First-principles data

Formula; Symmetry; Theory; Energy by which the lowest direct gap exceeds the band gap with the DD-r2SCANH functional [eV]
MgCd2P2; P-3m1; DD-r²SCANH with spin-orbit coupling; 0.31